With HISS, we obtain for a neutral missing indium atom (site 3 of 3) in AlAs6In5 in P-1 (36-atom host supercell) a density of states within about 0.4 eV of the Fermi level of 0.342 states/eV per atom.
Calculations on a neutral missing zirconium atom in BInZr3 in Pm-3m (35-atom host supercell) with r2SCAN yield a density of states within about 0.4 eV of the Fermi level of 0.538 states/eV per atom.
With r2SCAN, we obtain for ScZrRu2 in Fm-3m (remark: doubtful: the average over energy may be far from the value at the Fermi level itself, and can even change the other way) a density of states within about 0.4 eV of the Fermi level of 0.462 states/eV per atom.
Calculations on tin incorporated on the silicon sublattice in ordered Ge0.75Si0.25C in Pm (substitution level 1/4) with HSE06 yield a density of states within about 0.4 eV of the Fermi level of 0.186 states/eV per atom.
With HISS, we obtain for GaMn4Ta in F-43m a density of states within about 0.4 eV of the Fermi level of 0.293 states/eV per atom, a spin polarisation near the Fermi level of 19.66 % and a largest spin moment on one atom of 3.764 μB.
With HSE06, we obtain for sodium incorporated on the aluminum sublattice in AlCuPt2 in P4/mmm (substitution level 1/8) a density of states within about 0.4 eV of the Fermi level of 0.185 states/eV per atom.
Calculations on a neutral Ti vacancy (next to 1 C and 3 N) in Ti8C2N3 in C2/m (26-atom cell) with LDA yield a density of states within about 0.4 eV of the Fermi level of 0.500 states/eV per atom.
Calculations on iodine incorporated on the selenium sublattice (next to 2 Ca and 4 La) in CaLa3Se4 in Cmmm (substitution level 1/16) with HISS yield a density of states within about 0.4 eV of the Fermi level of 0.409 states/eV per atom.
Calculations on Nb substituting for Ta in TaW2Mo in P4/mmm (1 in 8) with PBEsol yield a density of states within about 0.4 eV of the Fermi level of 0.435 states/eV per atom.
Calculations on a neutral niobium antisite on the gallium site in GaNb3Ru4 in R-3m (32-atom host supercell) with r2SCAN yield a density of states within about 0.4 eV of the Fermi level of 0.767 states/eV per atom.
With PBEsol, we obtain for GaNb6Pd in Pm-3 a density of states within about 0.4 eV of the Fermi level of 1.203 states/eV per atom.
With r2SCAN, we obtain for BiCuPd14 in Amm2 a density of states within about 0.4 eV of the Fermi level of 1.291 states/eV per atom.